With HSE06, we obtain for AgCu₂I₄ [P4̄2m] (under biaxial strain of -2.4% in the (001) plane) a calculated energy gap of 0.00 eV.
With r2SCAN+D3(BJ), we obtain for Sr₂H₄SeS₃ [Cm] (-2% [001] uniaxial strain) a longest S bond length in the first coordination shell of 1.342 Å and a mean transverse normal strain of 0.776 %.
Calculations on PoAlGaS₄ [I4̄] with rVV10+SOC yield a cell volume per atom of 24.9 A^3/atom.
With PBEsol, we obtain for Ca₃S₂Se [P3̄m1] (under biaxial strain of -3.6% in the (101̄0) plane) a lowest optical-branch frequency at the BZ center (negative for an imaginary mode) of 119.5 cm^-1, an orientation-averaged phonon thermal conductivity at 300 K of 12.76 W/m·K, a κL (⊥ c, 300 K) of 13.30 W/m·K, a κL,c(300 K) of 11.70 W/m·K and a Tr(κL)/3 at 300 K with zero isotopic mass variance of 13.47 W/m·K.